Relaxed structures from a DFT study of interstitial Ni at the Ga core of the Frank partial of vacancy type in GaAs (F-43m)

They can include metastable forms and reference structures, such as a clean host or a free molecule. Learned potentials proposed many of the starting structures, and made any amorphous part.

The defect in the dipole's cell (As308Ga308Ni), relaxed in r2SCAN:
617
Lattice="21.3215 -21.2769 -1.8854 20.0624 21.2769 1.9412 0 0 16.0337" pbc="T T T"
As 23.971 -11.87 0.05
Ga 26.289 -11.034 0.029
As 26.295 -8.574 0.033
Ga 28.543 -7.606 0.008
As 33.076 -7.469 0.033
Ga 7.864 -6.639 0.043
As 28.531 -5.194 0.017
Ga 24.012 -4.533 0.041
As 7.915 -4.169 0.032
Ga 30.602 -3.912 0
Ga 10.278 -3.617 -0.032
Ga 3.354 -2.955 0.03
As 24.07 -2.101 0.024
Ga 29.662 -1.72 -0.024
Ga 26.332 -1.232 0.003
As 3.496 -0.47 0.042
As 37.715 -0.357 0.048
As 19.106 -18.341 0.091
Ga 21.493 -17.577 0.094
As 21.583 -15.114 0.072
Ga 23.94 -14.333 0.06
Ga 16.947 -14.097 0.077
As 17.002 -11.633 0.07
Ga 19.348 -10.946 0.065
Ga 12.428 -10.402 0.077
As 19.381 -8.497 0.062
As 12.445 -7.947 0.089
Ga 21.703 -7.751 0.052
Ga 14.814 -7.39 0.059
Ga 35.277 -6.272 0.051
As 21.713 -5.307 0.054
As 14.847 -4.959 0.06
Ga 17.193 -4.329 0.066
As 35.288 -3.743 0.051
Ga 37.644 -2.854 0.055
As 17.242 -1.911 0.088
Ga 19.555 -1.173 0.066
Ga 12.701 -0.596 0.094
Ga 14.954 2.112 0.217
As 12.599 1.735 0.871
Ga 9.472 7.566 1.786
As 7.358 6.185 1.938
As 14.094 7.647 1.923
As 9.533 10.025 1.875
As 16.308 11.021 1.949
Ga 11.689 11.322 1.913
Ga 27.459 -14.287 2.035
As 27.474 -11.785 2.04
Ga 29.687 -10.623 2.014
As 29.764 -8.16 2.03
Ga 25.159 -7.746 2.039
Ga 31.899 -6.793 2.04
As 25.174 -5.289 2.041
Ga 27.447 -4.361 2.025
As 31.893 -4.286 2.04
As 4.505 -3.833 2.032
Ga 6.894 -3.165 2.034
Ga 34.054 -2.958 2.047
As 27.59 -1.896 2.03
Ga 22.984 -1.247 2.047
As 7.171 -0.651 2.023
Ni 29.462 -0.563 2.031
As 34.084 -0.318 2.04
Ga 4.812 0.319 2.021
Ga 31.933 1.014 2.03
As 22.984 1.18 2.044
Ga 25.293 1.949 2.032
As 4.967 2.821 2.01
As 32.158 3.498 2.021
Ga 7.374 3.608 2.018
Ga 34.545 4.041 2.024
As 25.295 4.358 2.023
As 18.536 4.522 2.043
Ga 27.636 4.934 2.02
Ga 20.824 5.303 2.026
As 34.653 6.525 2.013
As 27.72 7.366 2.005
As 20.844 7.742 1.993
Ga 30.099 7.867 2.007
Ga 23.158 8.481 1.997
Ga 16.337 8.579 1.962
As 30.122 10.324 1.999
As 23.186 10.924 1.982
Ga 25.525 11.606 1.989
Ga 18.613 11.864 1.964
As 25.562 14.054 1.978
As 18.638 14.32 1.955
Ga 20.977 15.104 1.966
As 21.046 17.564 1.958
As 22.679 -18.405 2.102
Ga 17.939 -17.488 2.094
As 25.117 -15.145 2.067
As 18.063 -15.009 2.08
Ga 20.425 -14.273 2.078
As 20.483 -11.809 2.068
As 13.546 -11.334 2.071
Ga 22.819 -11.036 2.056
Ga 15.898 -10.715 2.074
As 22.849 -8.577 2.053
As 15.923 -8.265 2.074
As 8.958 -7.565 2.055
Ga 18.27 -7.622 2.067
Ga 11.308 -6.963 2.064
As 18.296 -5.186 2.071
As 11.324 -4.48 2.069
Ga 20.609 -4.453 2.059
Ga 13.733 -4.115 2.066
As 20.68 -2.017 2.061
As 13.704 -1.721 2.075
Ga 16.081 -1.078 2.081
Ga 38.954 0.455 2.051
As 16.255 1.313 2.092
Ga 18.521 2.092 2.062
Ga 13.994 5.254 2.127
As 11.569 4.741 2.537
As 12.744 1.496 3.386
As 10.848 6.879 3.662
Ga 12.899 8.27 3.905
As 12.895 10.701 3.923
As 15.152 14.243 3.943
As 17.506 17.596 3.948
As 19.971 20.877 3.949
Ga 26.277 -11.033 4.044
As 26.287 -8.571 4.045
As 12.448 -7.936 4.045
Ga 28.519 -7.572 4.025
As 33.082 -7.482 4.041
As 28.518 -5.17 4.041
Ga 24.015 -4.535 4.048
As 35.289 -3.744 4.048
Ga 3.354 -2.958 4.028
As 3.501 -0.474 4
Ga 1.163 0.398 3.996
Ga 35.368 0.517 4.036
As 30.535 0.557 4.019
Ga 15.04 2.107 4.028
As 8.553 2.614 4.046
As 35.618 3.05 4.031
Ga 3.748 3.654 3.996
As 28.727 4.123 4.041
As 21.912 4.453 4.037
Ga 31.114 4.485 4.038
Ga 24.218 5.193 4.043
Ga 17.431 5.344 4.045
As 31.207 6.942 4.018
Ga 33.572 7.483 4.02
As 24.269 7.623 4.001
As 17.438 7.777 3.987
Ga 26.608 8.279 3.988
Ga 19.734 8.585 3.998
As 26.64 10.713 3.987
As 19.748 11.034 3.975
Ga 29.014 11.252 4
Ga 15.133 11.765 3.952
Ga 22.074 11.797 3.983
As 22.12 14.254 3.973
Ga 24.473 14.97 3.983
Ga 17.468 15.126 3.956
Ga 19.874 18.399 3.957
As 19.106 -18.342 4.102
Ga 21.494 -17.581 4.107
As 21.581 -15.117 4.085
Ga 23.937 -14.338 4.074
Ga 16.944 -14.104 4.082
As 23.963 -11.872 4.063
As 17.001 -11.64 4.075
Ga 19.348 -10.948 4.072
Ga 12.435 -10.39 4.06
As 19.382 -8.499 4.069
Ga 21.705 -7.753 4.059
Ga 14.813 -7.37 4.084
Ga 7.857 -6.635 4.059
Ga 35.279 -6.274 4.057
As 21.716 -5.309 4.06
As 14.839 -4.933 4.094
Ga 17.19 -4.326 4.076
As 7.899 -4.162 4.063
Ga 30.601 -3.909 4.076
Ga 37.643 -2.853 4.063
As 24.072 -2.104 4.067
As 17.242 -1.907 4.067
Ga 29.663 -1.717 4.085
Ga 19.554 -1.167 4.057
Ga 26.335 -1.238 4.064
Ga 12.706 -0.789 4.134
As 37.714 -0.355 4.054
Ga 8.245 0.112 4.148
As 26.377 1.146 4.055
As 19.559 1.263 4.092
Ga 21.858 2.019 4.05
As 15.17 4.5 4.088
Ga 10.268 -3.642 4.176
Ga 11.027 3.088 4.252
As 10.35 -1.223 4.815
Ga 28.583 1.837 4.805
Ga 9.558 7.326 5.786
As 9.598 9.874 5.831
As 7.347 6.148 5.901
As 13.994 7.518 5.939
Ga 11.69 11.3 5.924
Ga 27.493 -14.309 6.047
As 27.488 -11.802 6.035
Ga 29.716 -10.668 5.956
As 29.774 -8.191 6.003
Ga 31.908 -6.817 6.048
Ga 27.417 -4.366 6.047
As 4.469 -3.848 6.041
As 27.755 -1.939 6.038
As 34.133 -0.348 6.043
Ga 4.664 0.34 6.03
Ga 25.214 1.92 6.045
As 4.95 2.822 5.999
As 32.153 3.42 6.029
Ga 7.375 3.601 6.018
Ga 34.528 4.025 6.034
As 25.336 4.348 6.032
Ga 27.666 5.067 6.025
Ga 20.806 5.293 6.042
As 34.648 6.513 6.026
As 27.707 7.463 6.013
As 20.856 7.735 5.998
Ga 30.103 7.888 6.016
Ga 16.249 8.511 5.98
Ga 23.167 8.482 6.003
As 30.131 10.34 6.008
As 23.187 10.924 5.989
As 16.284 10.975 5.962
Ga 25.531 11.587 5.997
Ga 18.592 11.842 5.975
As 25.561 14.04 5.99
As 18.628 14.305 5.964
Ga 20.97 15.096 5.972
As 21.044 17.559 5.963
As 22.69 -18.404 6.115
Ga 17.934 -17.488 6.102
As 25.135 -15.146 6.075
As 18.058 -15.009 6.09
Ga 20.419 -14.274 6.086
As 20.478 -11.811 6.077
As 13.536 -11.314 6.077
Ga 22.813 -11.038 6.067
Ga 15.897 -10.729 6.079
As 22.843 -8.58 6.064
As 15.924 -8.285 6.076
Ga 25.152 -7.754 6.051
As 8.972 -7.571 6.061
Ga 18.269 -7.627 6.074
Ga 11.357 -7.091 6.077
As 25.158 -5.303 6.052
As 18.292 -5.193 6.076
As 11.41 -4.664 6.083
Ga 20.606 -4.459 6.065
As 31.926 -4.314 6.07
Ga 13.745 -4.012 6.101
Ga 6.836 -3.166 6.064
Ga 34.084 -2.972 6.058
As 20.646 -2.025 6.074
As 13.853 -1.568 6.142
Ga 22.952 -1.256 6.065
Ga 16.203 -1.035 6.088
As 6.922 -0.636 6.084
Ga 38.961 0.453 6.06
Ga 31.96 0.882 6.054
As 22.936 1.171 6.055
As 16.055 1.366 6.134
Ga 18.386 2.108 6.08
As 18.507 4.534 6.07
Ga 13.898 5.07 6.074
As 12.107 3.429 6.386
As 10.38 -1.187 7.341
Ga 28.607 1.832 7.277
As 10.704 6.861 7.843
Ga 12.832 8.194 7.936
As 12.877 10.655 7.935
Ga 26.288 -11.037 8.045
As 26.293 -8.58 8.049
Ga 28.541 -7.614 8.024
As 28.518 -5.206 8.037
As 7.914 -4.169 8.049
Ga 30.566 -3.887 8.047
Ga 10.278 -3.617 7.985
Ga 3.354 -2.955 8.047
Ga 29.54 -1.708 8.037
Ga 26.37 -1.228 8.035
Ga 8.332 0.209 7.963
Ga 1.16 0.4 8.036
As 30.527 0.496 8.031
As 26.395 1.154 8.035
As 8.584 2.822 8.046
As 35.615 3.045 8.039
Ga 3.768 3.654 8.005
As 28.732 4.127 8.012
As 21.919 4.453 8.042
Ga 31.121 4.483 8.021
Ga 24.221 5.196 8.018
As 31.209 6.941 8.018
Ga 33.569 7.497 8.024
As 24.267 7.626 8.015
As 17.447 7.777 7.981
Ga 26.606 8.276 8.034
Ga 19.74 8.583 7.991
As 26.637 10.709 8.013
As 19.749 11.031 7.98
Ga 29.009 11.25 8.01
Ga 15.112 11.751 7.957
Ga 22.073 11.794 7.99
As 15.146 14.237 7.952
As 22.111 14.248 7.98
Ga 24.46 14.96 7.987
Ga 17.465 15.125 7.964
As 17.507 17.598 7.956
Ga 19.88 18.402 7.965
As 19.995 20.88 7.957
As 19.104 -18.342 8.108
Ga 21.491 -17.578 8.11
As 21.582 -15.115 8.089
Ga 23.939 -14.335 8.076
Ga 16.944 -14.1 8.094
As 23.969 -11.872 8.066
As 17.001 -11.635 8.087
Ga 19.347 -10.947 8.081
Ga 12.428 -10.402 8.094
As 19.381 -8.498 8.079
As 12.445 -7.948 8.106
Ga 21.703 -7.751 8.069
As 33.082 -7.477 8.059
Ga 14.814 -7.39 8.076
Ga 7.864 -6.638 8.06
Ga 35.28 -6.272 8.07
As 21.712 -5.307 8.069
As 14.848 -4.959 8.078
Ga 24.013 -4.54 8.057
Ga 17.193 -4.329 8.083
As 35.291 -3.743 8.072
Ga 37.645 -2.853 8.074
As 24.102 -2.106 8.056
As 17.239 -1.911 8.108
Ga 19.551 -1.172 8.09
Ga 12.7 -0.597 8.11
As 3.496 -0.47 8.059
As 37.71 -0.356 8.065
Ga 35.359 0.513 8.063
As 19.563 1.259 8.055
Ga 21.858 2.019 8.058
As 15.112 4.515 8.116
Ga 17.386 5.347 8.078
Ga 14.954 2.113 8.232
Ga 10.729 4.355 8.16
As 12.599 1.734 8.886
Ga 9.472 7.567 9.803
As 14.095 7.646 9.939
As 9.533 10.025 9.892
Ga 11.691 11.316 9.934
Ga 29.687 -10.624 10.031
As 29.763 -8.161 10.047
Ga 27.418 -4.385 10.043
As 4.505 -3.833 10.049
As 27.735 -1.954 10.047
As 7.171 -0.651 10.04
Ga 4.812 0.319 10.038
Ga 31.87 0.991 10.047
Ga 25.292 1.953 10.049
As 4.967 2.821 10.027
As 32.154 3.475 10.038
Ga 7.374 3.608 10.034
Ga 34.538 4.032 10.04
As 25.298 4.361 10.039
Ga 27.642 4.929 10.037
Ga 20.821 5.306 10.042
As 7.358 6.185 9.955
As 34.65 6.518 10.029
As 27.722 7.362 10.022
As 20.843 7.745 10.009
Ga 30.1 7.866 10.024
Ga 23.156 8.485 10.013
Ga 16.338 8.579 9.979
As 30.123 10.323 10.016
As 23.186 10.927 9.999
As 16.309 11.021 9.966
Ga 25.525 11.608 10.005
Ga 18.613 11.864 9.981
As 25.562 14.055 9.995
As 18.639 14.32 9.971
Ga 20.978 15.104 9.983
As 21.046 17.564 9.975
As 22.678 -18.406 10.119
Ga 17.936 -17.49 10.111
As 25.117 -15.146 10.083
As 18.061 -15.011 10.097
Ga 20.423 -14.276 10.094
Ga 27.458 -14.288 10.051
As 20.479 -11.812 10.084
As 27.473 -11.786 10.056
As 13.546 -11.335 10.087
Ga 22.816 -11.042 10.073
Ga 15.899 -10.715 10.09
As 22.843 -8.584 10.07
As 15.923 -8.265 10.091
Ga 25.153 -7.762 10.056
As 8.958 -7.565 10.071
Ga 18.271 -7.622 10.084
Ga 11.307 -6.963 10.081
Ga 31.897 -6.792 10.057
As 25.156 -5.312 10.058
As 18.297 -5.186 10.088
As 11.323 -4.48 10.086
Ga 20.611 -4.452 10.076
As 31.891 -4.28 10.057
Ga 13.732 -4.116 10.083
Ga 6.894 -3.165 10.051
Ga 34.056 -2.943 10.064
As 20.688 -2.016 10.078
As 13.7 -1.721 10.091
Ga 22.995 -1.247 10.064
Ga 16.076 -1.078 10.097
As 34.063 -0.31 10.057
Ga 38.949 0.455 10.068
As 22.985 1.181 10.061
As 16.253 1.313 10.109
Ga 18.518 2.094 10.078
As 18.534 4.523 10.06
Ga 13.994 5.253 10.142
As 11.569 4.741 10.552
As 12.743 1.496 11.401
As 10.848 6.878 11.678
Ga 12.901 8.264 11.922
As 12.9 10.694 11.941
Ga 28.517 -7.582 12.044
As 33.087 -7.489 12.049
Ga 3.355 -2.958 12.046
As 3.501 -0.474 12.017
Ga 1.162 0.398 12.012
Ga 15.039 2.107 12.044
As 35.615 3.047 12.049
Ga 3.748 3.654 12.013
As 31.209 6.939 12.034
Ga 33.573 7.483 12.036
As 24.269 7.626 12.016
As 17.438 7.777 12.004
Ga 26.608 8.279 12.003
Ga 19.733 8.586 12.015
As 26.64 10.713 12.003
As 19.748 11.034 11.992
Ga 29.014 11.252 12.016
Ga 15.135 11.763 11.969
Ga 22.074 11.798 12.001
As 15.156 14.242 11.96
As 22.12 14.255 11.99
Ga 24.473 14.971 12
Ga 17.471 15.126 11.973
As 17.51 17.596 11.965
Ga 19.876 18.4 11.974
As 19.968 20.877 11.965
As 19.106 -18.343 12.118
Ga 21.493 -17.581 12.123
As 21.58 -15.118 12.102
Ga 23.936 -14.339 12.091
Ga 16.944 -14.105 12.099
As 23.962 -11.875 12.08
As 17.001 -11.64 12.092
Ga 26.276 -11.037 12.062
Ga 19.348 -10.948 12.089
Ga 12.435 -10.39 12.076
As 26.284 -8.577 12.064
As 19.382 -8.499 12.086
As 12.448 -7.936 12.062
Ga 21.705 -7.753 12.077
Ga 14.813 -7.37 12.101
Ga 7.857 -6.635 12.076
Ga 35.281 -6.273 12.072
As 21.715 -5.308 12.078
As 28.505 -5.184 12.055
As 14.839 -4.933 12.11
Ga 24.017 -4.542 12.066
Ga 17.19 -4.326 12.093
As 7.899 -4.162 12.08
Ga 30.564 -3.884 12.062
As 35.291 -3.743 12.06
Ga 37.644 -2.852 12.077
As 24.103 -2.108 12.07
As 17.239 -1.907 12.08
Ga 29.538 -1.706 12.054
Ga 19.55 -1.166 12.067
Ga 26.373 -1.233 12.067
As 37.708 -0.355 12.071
As 30.528 0.496 12.063
Ga 35.357 0.515 12.052
As 26.394 1.149 12.061
As 19.556 1.264 12.106
Ga 21.854 2.021 12.064
As 8.552 2.614 12.062
As 28.733 4.121 12.061
As 15.169 4.5 12.104
As 21.911 4.455 12.052
Ga 31.12 4.481 12.052
Ga 24.216 5.197 12.057
Ga 17.43 5.344 12.063
Ga 10.268 -3.642 12.193
Ga 12.705 -0.789 12.151
Ga 8.245 0.113 12.165
Ga 11.027 3.089 12.266
As 10.349 -1.223 12.833
Ga 28.606 1.83 12.813
Ga 9.558 7.324 13.803
As 9.598 9.872 13.848
As 7.346 6.147 13.918
Ga 11.691 11.294 13.937
Ga 29.717 -10.669 13.974
As 29.774 -8.192 14.021
Ga 31.908 -6.817 14.045
As 31.926 -4.313 14.039
Ga 4.664 0.34 14.047
Ga 31.958 0.881 14.043
As 4.95 2.822 14.016
As 32.153 3.42 14.049
Ga 7.374 3.601 14.035
As 25.336 4.348 14.041
Ga 27.665 5.067 14.042
As 34.648 6.512 14.043
As 13.995 7.516 13.957
As 27.707 7.463 14.028
As 20.856 7.735 14.015
Ga 30.103 7.888 14.031
Ga 16.25 8.51 13.998
Ga 23.167 8.482 14.02
As 30.131 10.34 14.023
As 23.187 10.924 14.006
As 16.285 10.974 13.98
Ga 25.531 11.587 14.013
Ga 18.592 11.841 13.993
As 25.561 14.04 14.007
As 18.629 14.304 13.981
Ga 20.971 15.096 13.99
As 21.045 17.559 13.98
As 22.69 -18.404 14.131
Ga 17.936 -17.487 14.119
As 25.135 -15.146 14.092
As 18.059 -15.008 14.107
Ga 20.42 -14.274 14.103
Ga 27.492 -14.309 14.065
As 20.478 -11.81 14.094
As 27.488 -11.802 14.054
As 13.536 -11.314 14.094
Ga 22.813 -11.038 14.084
Ga 15.897 -10.728 14.096
As 22.843 -8.58 14.081
As 15.924 -8.284 14.093
Ga 25.152 -7.754 14.069
As 8.972 -7.572 14.078
Ga 18.269 -7.627 14.091
Ga 11.357 -7.091 14.093
As 25.158 -5.303 14.072
As 18.292 -5.193 14.093
As 11.41 -4.663 14.1
Ga 20.606 -4.459 14.082
Ga 27.417 -4.366 14.061
Ga 13.745 -4.011 14.117
As 4.469 -3.849 14.059
Ga 6.836 -3.166 14.081
Ga 34.084 -2.972 14.067
As 20.646 -2.025 14.077
As 27.756 -1.939 14.07
Ga 22.951 -1.256 14.061
Ga 16.202 -1.035 14.103
As 6.922 -0.636 14.101
As 34.133 -0.348 14.071
Ga 38.961 0.453 14.075
As 22.936 1.171 14.063
Ga 25.214 1.921 14.05
Ga 18.386 2.108 14.096
Ga 34.528 4.025 14.052
As 18.506 4.534 14.086
Ga 13.898 5.069 14.091
Ga 20.806 5.292 14.058
As 13.853 -1.568 14.158
As 16.054 1.367 14.15
As 12.105 3.429 14.401
Ga 28.582 1.839 15.284
As 10.38 -1.187 15.359
As 10.704 6.859 15.86
Ga 8.332 0.208 15.98
As 26.377 1.151 16.04
Ga 3.768 3.654 16.022
As 28.726 4.129 16.031
Ga 31.115 4.486 16.035
Ga 24.223 5.192 16.032
As 31.207 6.943 16.034
Ga 33.568 7.497 16.04
As 24.267 7.622 16.03
As 17.447 7.776 15.999
Ga 12.831 8.194 15.953
Ga 26.606 8.276 16.049
Ga 19.74 8.582 16.009
As 12.877 10.654 15.952
As 26.637 10.709 16.029
As 19.749 11.03 15.998
Ga 29.008 11.25 16.027
Ga 15.111 11.75 15.974
Ga 22.073 11.793 16.007
As 15.146 14.237 15.968
As 22.111 14.247 15.998
Ga 24.46 14.959 16.004
Ga 17.465 15.125 15.98
As 17.507 17.598 15.972
Ga 19.88 18.402 15.982
As 19.995 20.88 15.973
Ga 1.161 0.4 16.052
Ga 35.369 0.515 16.079
As 30.531 0.556 16.075
As 19.565 1.258 16.069
Ga 21.861 2.016 16.072
As 8.584 2.822 16.062
As 35.617 3.046 16.057
As 15.111 4.515 16.135
As 21.919 4.45 16.056
Ga 17.386 5.346 16.096
Ga 10.729 4.353 16.178
